{"compound": "Ba2Hf2O7Sr", "space_group": "I4/mmm, #139", "method": "HSE06+BSE", "binding energy of the lowest direct exciton [eV]": 0.484, "energy of the lowest bright exciton [eV]": 4.843, "refractive index at 589 nm with excitons": 2.125}
{"compound": "CNH6F", "space_group": "R3m, #160", "system": "+1.5% biaxial strain in the (0001) plane", "method": "HSE06+BSE", "binding energy of the lowest direct exciton [eV]": 2.027, "energy of the lowest bright exciton [eV]": 6.430, "refractive index at 589 nm with excitons": 1.497}
{"compound": "BaMg2O3", "space_group": "Immm, #71", "system": "at 8 GPa", "method": "HSE06+BSE", "binding energy of the lowest direct exciton [eV]": 0.606, "refractive index at 589 nm with excitons": 2.012}
{"compound": "AuC2N3", "space_group": "Cmcm, #63", "method": "G0W0+BSE", "binding energy of the lowest direct exciton [eV]": 0.613, "refractive index at 589 nm with excitons": 2.268}
{"compound": "O8P2SrZr", "space_group": "C2/m, #12", "method": "HSE06+BSE", "binding energy of the lowest direct exciton [eV]": 1.197, "energy of the lowest bright exciton [eV]": 4.884, "refractive index at 589 nm with excitons": 1.812}
{"compound": "SrLa2SnO6", "space_group": "R3", "method": "HSE06+BSE", "remark": "doubtful", "binding energy of the lowest direct exciton [eV]": 0.548, "energy of the lowest bright exciton [eV]": 4.921, "refractive index at 589 nm with excitons": 2.059}
{"compound": "orthorhombic LaO4Ta", "method": "G0W0+BSE", "remark": "doubtful", "binding energy of the lowest direct exciton [eV]": 0.412, "refractive index at 589 nm with excitons": 2.228}
{"compound": "Li3MoO3F3", "space_group": "R3", "system": "+2% biaxial strain in the (0001) plane", "method": "HSE06+BSE", "binding energy of the lowest direct exciton [eV]": 3.011, "energy of the lowest bright exciton [eV]": 4.029, "refractive index at 589 nm with excitons": 1.789}